Computed values

Calculations on Rh$_{4}$BiSb$_{12}$ (rhodium bismuth antimonide) in Im$\bar{3}$ with r²SCAN yield a mean atomic volume of 24.3 Å³/atom.
With r²SCAN+rVV10, we obtain for Rb₃SmCl₆ in P2₁/c a mean atomic volume of 33.7 Å³/atom.
Calculations on Mn$_{3}$O$_{5}$F in Pmn2$_{1}$ with r²SCAN+U yield a mean atomic volume of 9.8 Å³/atom.
Calculations on ThOsSi$_{3}$ (thorium osmium silicide) in I4mm with r²SCAN yield a mean atomic volume of 17.9 Å³/atom.